Simulation summary

CoPtNiAl3 [C2/m], (110) surface, 14.6 Å film by DFT (PBE) => surface energy 1.56 J/m2
CNTi₂ [Pmmn, no. 59], (100) surface plane, 6.0 Å film by DFT (PBEsol) => WF 3.75 eV
Bi₃S₃SbTe₃, neutral S-site vacancy (next to 4 Bi and 2 Sb) in a sheet, 20-atom cell by DFT (PBEsol) (remark: doubtful) => conduction band minimum below the vacuum level 4.50 eV
L12 Fe₃Ni [Pm3̄m, no. 221] by CHGNet 0.3.0 (machine-learned potential) => V/N 11.5 Å^3/atom